| Formula | Symmetry | Case | Functional | Remark | Result |
|---|---|---|---|---|---|
| gaseous Mo(tBu)F4 | - | name: (tert-butyl)tetrafluoromolybdenum | ωB97M-V//ωB97X-D3(BJ) | not checked against measurements | first adiabatic ionization energy (cation fragmented but still loosely held together) 7.87 eV |
| polar orthorhombic (Pca21) Hf0.5Zr0.5O2 with La on 6.25% of the cation sites, compensating vacancies on 1.56% of the O sites and uncompensated vacancies on 1.56% of the O sites | - | stress-free, one quasi-random Hf15Zr15La2O62 cell | r2SCAN+rVV10 | - | density ρ 8.105 g cm⁻³ |
| interstitial O2 molecule in a-InGaO with In:Ga = 1:1 | - | at a void-edge site hosting molecular O2 (S = 1) at q = 0, neither O coordinated to a metal | HSE06 (relaxed in HSE06) | a learned potential made the glass; not checked against measurements, and a related check on crystals missed; one site in one model | charge-state transition level (0/1-) under the CBM 0.32 eV |
| interstitial oxygen in amorphous indium gallium zinc oxide (In:Ga:Zn = 1:1:2) | - | peroxo site, q = 0 geometry: d(O–Ga) = 1.96 Å, d(O–Zn) = 2.06 Å, d(O′–Ga) = 1.88 Å, d(O′–Zn) = 1.93 Å | r2SCAN | a learned potential made the glass; not checked against measurements, and a related check on crystals missed; a single hole may be bound too weakly; one site in one model; the holes would rather be in the valence band | effective electron correlation energy (U) 0.72 eV |
| gaseous GeMe2(OMe)2 | - | name: dimethoxydimethylgermane | ωB97M-V//ωB97X-D3(BJ) | not checked against measurements | first vertical ionization energy 9.82 eV; adiabatic ionization energy 9.01 eV |
| diamond cubic Si | - | Ge_Si–S_Si pair, charge +2, atom: Si with 3 Si at 2.36 Å and 1 S at 2.40 Å, 2.4 Å from the defect | HSE06 ΔSCF on r2SCAN geometries | such values missed their lab check; one k-point can split like atoms by about 0.3 eV; the frozen core may make Si's shifts 10 to 20% too large | EB(Si 2p) − EB(Si 2p, perfect crystal) 1.64 eV |
| 4H-SiC | P63mc | S on C's site next to interstitial O, 4H polytype, charge 0, Cs symmetry | r2SCAN | the structure may be metastable in r2SCAN | mean O–Si distance (defect O to 3 Si neighbours) 1.743 Å; total spin magnetic moment 0 μB |
| monoclinic HfO2 | P21/c | Pb on Hf's site, in its lowest form at each charge | DD-r2SCAN | not checked against measurements | charge-state transition level (1+/0) referenced to the VBM 0.65 eV; pressure coefficient of the energy separation from the VBM up to the (+1/0) level -4 meV/GPa; pressure coefficient of the (+1/0) transition level relative to the conduction band, as depth below the CBM 12 meV/GPa |
| an isolated pair of neutral Ar and Ag atoms | - | lowest electronic state found, relative to the separate atoms | scalar-relativistic PBE0 | not checked against measurements | two-body interaction energy at 2 Å separation 2.292 eV; two-body interaction energy at 2.2 Å separation 1.129 eV; two-body interaction energy at 2.4 Å separation 0.583 eV; two-body interaction energy at 2.6 Å separation 0.311 eV; two-body interaction energy at 2.8 Å separation 0.169 eV; two-body interaction energy at 3 Å separation 0.092 eV |
| the reaction Cu(hfac)(cod)* → Cu(cod)* + hfac* on Cu(111) | - | cod: 1,5-cyclooctadiene, hfac: hexafluoroacetylacetonate | rev-vdW-DF2 | this method puts whole depositions too far uphill | ΔEr (each adsorbed species calculated separately) -0.11 eV |
| hydroxylated α-Al2O3(1-102) surface with 4.1 terminal and 4.1 bridging OH groups per nm² | - | band of the bend of OH bonded to three Al (the higher in wavenumber of 2 such; 5 modes per cell), supercell cross-section 1.2 nm² | PBEsol | not checked against measurements | surface-normal component of the infrared intensity per cell 17 km/mol |
| a-HfO2 on a-SiO2 (model 2) | - | Si atom (bonded to 4 O at 1.58 to 1.65 Å; 0.8 Å into the amorphous SiO2 from the interface) in a stack | PBEsol ΔSCF on HSE06 geometries | atoms' shifts narrowly missed their lab check; one small model of the interface; the frozen core made Si's shifts 12% too large in test molecules | Si 2p CLS vs. mean BE inside a-SiO2 -0.73 eV; Si 2p binding-energy shift in the initial-state approximation, referenced to the mean line inside the amorphous SiO2 layer -0.36 eV; final-state screening component of the Si 2p XPS shift from the mean line in the bulk-like region of the amorphous SiO2 -0.37 eV |
| one H2 molecule on free-standing graphene with a divacancy | - | dissociated and chemisorbed | r2SCAN+rVV10 | bonds of the sheet break open; one such state, which may not be the lowest | total spin magnetic moment 0.00 μB |
| gas-phase ion-pair formation e⁻ + SeH(OEt) → Se(OEt)⁺ + H⁻ + e⁻ | - | - | B2GP-PLYP-D3(BJ)//ωB97X-D3(BJ) | not checked against measurements | thermodynamic threshold energy at 0 K 10.82 eV |
| gaseous Si(OtBu)3⁺ | - | singlet, cation of: tris(tert-butoxo)silicon | ωB97X-D3(BJ) | - | centre-to-ligand Si–O distance 1.564 Å; angle subtended at Si by two O atoms 120 ° |
| bare W(110) | - | reaction Ru(chd)(CO)3 → C9H7O3Ru* + H* (by C-H scission; Ru(chd)(CO)3 = tricarbonyl(1,3-cyclohexadiene)ruthenium), 1.13 nm² cell, gas at 10 Pa | transition-state theory on r2SCAN+rVV10 | this method missed its lab check on sticking probabilities; with estimated vibrations | log10 of the frequency factor for reaction of the adsorbed molecule in s⁻¹ at 250 °C 13.2; log10 k_fwd (k_fwd in s⁻¹, adsorbed reactant) at 250 °C -3.1 |
| Al(N(CH3)2)2Cl on Al/Sc-terminated Al3Sc(111) | - | - | r2SCAN+rVV10//rev-vdW-DF2 | the same calculation in rev-vdW-DF2 missed its lab check on binding energies | ΔG_ads (harmonic approximation, 200 °C, 10 Pa) -0.71 eV; ΔG_ads (harmonic approximation, 300 °C, 10 Pa) -0.40 eV; ΔG_ads (harmonic approximation, 400 °C, 10 Pa) -0.09 eV |
| reactant complex of the gas-phase ligand exchange Pt(CH3)3Cp + BH3 → PtH(CH3)2Cp + BH2CH3 | - | calculated as a singlet | r2SCAN-D4//ωB97X-D3(BJ) | not checked against measurements | ΔH_298 with respect to the isolated reactants -65.3 kJ mol⁻¹ |
| isolated system of one neutral nitrogen atom and one neutral phosphorus atom | - | state: lowest found, energy reference: free atoms | scalar-relativistic CCSD(T) | not checked against measurements | two-body interaction energy at 0.1 Å separation 7978.4 eV; two-body interaction energy at 0.125 Å separation 5608.2 eV; two-body interaction energy at 0.15 Å separation 4152.7 eV; two-body interaction energy at 0.2 Å separation 2517.3 eV; two-body interaction energy at 0.25 Å separation 1633.1 eV; two-body interaction energy at 0.3 Å separation 1094.2 eV |
| D88 Ti5Si3 | - | - | HSE06 | not checked against measurements; this method has a lower state, which isn't used | ballistic-limit conductance per cross-sectional area, current crossing the (0001) plane 0.368 ×10¹⁵ S/m²; ballistic-limit conductance per cross-sectional area, current crossing the (10-10) plane 0.261 ×10¹⁵ S/m²; ballistic-limit conductance per cross-sectional area, current crossing the (11-20) plane 0.260 ×10¹⁵ S/m²; ballistic-limit conductance per cross-sectional area, current crossing the (10-11) plane 0.348 ×10¹⁵ S/m²; ⟨G/A⟩ in the ballistic limit, averaged over all plane normals 0.316 ×10¹⁵ S/m² |
| B2 NiAl | - | point defect Co_Ni | RPBE | not checked against measurements | defect relaxation volume -0.9 Å3; solute local moment 0.0 μB; change in total magnetic moment due to the defect 0.0 μB; biaxial strain coefficient of the formation energy, (001) plane, tensile strain positive 6 meV/%; formation energy change per unit tensile strain under [100] uniaxial stress 2 meV/% |
| tetragonal BaTiO3 | P4mm | Mg on Ti's site | r2SCAN with HSE06 band edges + a polaron self-interaction correction | the perfect host is probably unstable at 0 K; a charge may not be stable | ZPL (e⁻ capture at q = -1) 2.85 eV; relaxation energy E_rel (electron capture, initial charge -1) 1.03 eV; mean energy of the phonons coupled to electron capture by a center of charge -1 53 meV; lower bound to the Huang-Rhys S factor for electron capture at a centre in charge state -1 19.3; classical barrier for nonradiative electron capture in the -1 charge state 0.81 eV; luminescence band width at 300 K for capture of an electron by the defect with charge -1 0.63 eV |
| the reaction Mo(N(CH3)2)4* → Mo(N(CH3)2)3* + N(CH3)2* on Si-terminated hexagonal MoSi2(10-11) | - | - | r2SCAN+rVV10//rev-vdW-DF2 | the same calculation in rev-vdW-DF2 missed its lab check; the saddle has no imaginary mode on a rigid slab; further bonds break past the saddle | activation energy from the adsorbed reactant 0.10 eV; saddle-point energy with respect to the gaseous reactant -2.79 eV |
| interstitial F in amorphous In-Ga-Zn oxide (In:Ga:Zn = 1:2:1) | - | charge -1, as a fluoride ion, with F bonded to Zn at 2.04 Å, Ga at 2.05 Å | r2SCAN | a learned potential made the glass | highest harmonic wavenumber of the defect with the host atoms frozen 355 1/cm; Bader charge of that F -0.81 e |